Ca4Bi0.467As1.533O (I4/mmm), statistically disordered mixed crystal | r2SCAN+rVV10 | volume: 23.3 Å³ per atom